Calculated properties

- HfTi7S8 (space group P-6m2): r2SCAN meta-GGA a-axis length 6.575 Å, cell length c 6.486 Å, ρ 5.266 g cm⁻³, average nearest-neighbour interatomic distance 2.485 Å